r²SCAN+U run on Ca2Ni5O8 (Immm) finished: density = 5.33 g/cm³, energy above competing phases = 266 meV/atom, states at Fermi level = 0.43 per eV per atom
r2SCAN run on RbKBr2F4 (P4/mmm) finished: density = 3.34 g/cm³, energy above competing phases = 50 meV/atom, cohesive energy = 2.79 eV/atom
r²SCAN+U run on Na3CuFe2O6 (C2/m) finished: density = 4.52 g/cm³, energy above competing phases = 18 meV/atom
PBE run on YbCuBi (P63mc) finished: density = 10.37 g/cm³, energy above competing phases = 40 meV/atom, cohesive energy = 3.03 eV/atom, states at Fermi level = 0.26 per eV per atom
r2SCAN run on V2NiC2 (I4/mmm) finished: density = 6.36 g/cm³, energy above competing phases = 41 meV/atom, cohesive energy = 6.29 eV/atom, states at Fermi level = 0.44 per eV per atom
PBEsol run on TiV5As2 (P-4m2) finished: density = 7.15 g/cm³, states at Fermi level = 1.15 per eV per atom
r2SCAN run on PmHg7 (Fm-3m) finished: density = 12.56 g/cm³, states at Fermi level = 0.843 per eV per atom
PBE run on Li2MgSi (Fm-3m) finished: density = 1.80 g/cm³, energy above competing phases = 66 meV/atom, cohesive energy = 2.50 eV/atom, states at Fermi level = 0.19 per eV per atom
PBE run on Rb2Ni3Se4 (P63/mmc) finished: density = 4.53 g/cm³, cohesive energy = 3.57 eV/atom
r²SCAN+U run on nickel oxyhydroxide (C2/c) finished: density = 4.50 g/cm³, energy above competing phases = 18 meV/atom [observed: NiO(OH) (β): density 4.62 g/cm³ (powder, X-ray diffraction)]
r2SCAN run on FeCo3B4 (Pmm2) finished: density = 7.42 g/cm³, energy above competing phases = 28 meV/atom, cohesive energy = 5.70 eV/atom, states at Fermi level = 0.29 per eV per atom
PBE run on Ba2Be2SbAs3 (Imm2) finished: density = 5.44 g/cm³, energy above competing phases = 11 meV/atom, cohesive energy = 3.50 eV/atom, states at Fermi level = 0.04 per eV per atom
r2SCAN run on Li7Sn2 (Cmmm) finished: density = 2.98 g/cm³, energy above competing phases = 1 meV/atom, cohesive energy = 2.36 eV/atom, states at Fermi level = 0.14 per eV per atom [observed: density 2.96 g/cm³ (orthorhombic, from lattice constants)]
r²SCAN+U run on SrCoGe2O6 (R-3) finished: density = 4.86 g/cm³, energy above competing phases = 48 meV/atom
r2SCAN run on Sr2Rh9B6 (P6/mmm) finished: density = 8.23 g/cm³, energy above competing phases = -28 meV/atom, cohesive energy = 5.84 eV/atom, states at Fermi level = 0.22 per eV per atom
r²SCAN+U run on tungsten trifluoride (Im-3) finished: density = 6.42 g/cm³, energy above competing phases = 13 meV/atom